Task: estimate the DFT-PBEsol result for ordered Rb0.75K0.25CuO (No. 44) (remark: doubtful).
Answer: mean electron mass 1.17 m_e